Simulation summary

Crystal; System; Method; C-Si bond length before breaking [Å]
otherwise H-covered diamond(001)-2×1; reaction SiH3* → SiH3(g) (desorption of a radical) at a surface C atom, H adsorbed on a neighbouring C atom, 1.01 nm² slab cell; r2SCAN+rVV10; 1.91